First-principles data

monoclinic BiSbNb2O8 (Cm, no. 8), superlattice, 1/1 stacking by M06 → calculated band gap 3.82 eV
cubic Ni8N (Fm-3m, no. 225) by r²SCAN (remark: doubtful: it includes the strain energy of another functional's geometry) → energy of formation 0.06 eV/atom